r²SCAN-D4//ωB97X-D3(BJ) run on AsO(OH)⁻ formation by electron attachment to gas-phase AsO2(OH) with loss of a neutral oxygen atom (remark: not checked against measurements) finished: thermodynamic threshold (T = 0 K) = 2.01 eV
LDA run on Er-doped tetragonal (P42/nmc) ZrO2 with Er on 6.25% of cation sites and compensating vacancies on 1.56% of O sites, epitaxially strained to the (111) plane of the polar phase at +2% biaxial strain, in its own lowest-energy orientation, single Zr30Er2O63 SQS (remark: the same calculation in r2SCAN+rVV10 missed its lab check; the tetragonal cell is distorted, and is tetragonal only on average) finished: mean static dielectric constant at fixed strain = 34.2, static κ normal to the film at fixed strain, fourfold axis about 55° off the film normal = 26.3, lowest principal low-frequency permittivity at constant strain, electronic plus ionic = 21.5, second-largest principal static permittivity at constant strain = 32.7, highest principal component of the static clamped-strain permittivity = 48.4
r2SCAN run on a-In–Ga–Zn–O with cation ratio In:Ga:Zn = 1:1:4, Ga atom (with a share of the trapped electrons; neighbours O at 1.88, 1.90 and 1.92 Å; nearest metal In at 2.58 Å; 1.55 Å from the defect) at an O vacancy holding one H (charge -1; as H on metal; the missing O was bonded to 1 In and 3 Zn; nearest metals Ga at 1.5 Å, In at 1.8 Å, Zn at 2.5 Å, Zn at 2.6 Å and Zn at 3.3 Å) (remark: a learned potential made the glass; metals trap two of the electrons, and in HSE06 such forms are almost never as stable as charge +1) finished: n_s(defect) − n_s(no defect) within the same atom's sphere = 0.11
PBEsol run on Hf0.5Zr0.5O2 (polar orthorhombic Pca2₁) doped with Gd on 12.5% of the cation sublattice and charge-balanced by vacancies on 3.12% of O sites, biaxially strained (+2%) (111) film, one Hf14Zr14Gd4O62 special quasi-random supercell, monodomain state, direction 1 the long axis and direction 3 the polar axis, with P measured from fluorite (remark: not checked against measurements; the polar phase is strongly distorted; functionals disagree widely) finished: piezoelectric coefficient e33 = -0.17 C/m²
r2SCAN run on wurtzite aluminum nitride, O–vacancy pair moving on the N sublattice, path: the lowest for long-range travel within one plane, charge +2 (remark: the pair may not be bound; a rival form or path lies close; a doubtful electronic state; not checked against measurements) finished: energy barrier to migration with the cell volume changed hydrostatically by -1.5% = 4.463 eV, energy barrier to migration with the cell volume changed hydrostatically by +1.5% = 4.376 eV, diffusion barrier at -2% equibiaxial strain in the (001) plane = 4.524 eV, diffusion barrier at +2% equibiaxial strain in the (001) plane = 4.292 eV, activation energy for migration in the most favorable orientation, uniaxially stressed along [100] to -1% strain = 4.345 eV, activation energy for migration in the most favorable orientation, uniaxially stressed along [100] to +1% strain = 4.330 eV
PBE0-D3(BJ)//ωB97X-D3(BJ) run on gas-phase ion-pair formation e⁻ + TeMe(NHMe) → TeMe⁻ + NHMe⁺ (rearranged) + e⁻ (remark: not checked against measurements) finished: thermodynamic threshold (T = 0 K) = 6.36 eV
optB88-vdW//rev-vdW-DF2 run on C2H2 on the Si-terminated (111) surface of CoSi2 (remark: the same calculation in rev-vdW-DF2 missed its lab check) finished: ΔE_ads (negative for stable adsorption) = -2.39 eV, formation energy referenced to gas-phase CH4 and H2 = 2.04 eV
PBEsol run on hexagonal silicon nitride (Si3N4) (P63/m, #176), isostructural with β-Si3N4, under isotropic in-plane tensile strain parallel to (10-10), unconstrained in the perpendicular direction finished: in-plane Cauchy stress (σ_1 + σ_2)/2 under 0.8% biaxial strain = 3.68 GPa, in-plane Cauchy stress (σ_1 + σ_2)/2 under 2% biaxial strain = 8.91 GPa, in-plane Cauchy stress (σ_1 + σ_2)/2 under 4% biaxial strain = 16.8 GPa, in-plane Cauchy stress (σ_1 + σ_2)/2 under 6% biaxial strain = 23.8 GPa, in-plane Cauchy stress (σ_1 + σ_2)/2 under 8% biaxial strain = 29.8 GPa, in-plane Cauchy stress (σ_1 + σ_2)/2 under 10% biaxial strain = 34.8 GPa